| Crystal | Space group | Theory | Volume [Å³/atom] |
|---|---|---|---|
| Ca2TiBiSe6 | R-3 | r2SCAN | 27.3 |